Computed values

Calculations on O6PbY2Zr (#5) with r²SCAN yield a ρ_calc of 6.69 g/cm³, an energy relative to competing phases of 102 meV/atom and an atomization energy per atom of 6.61 eV atom⁻¹.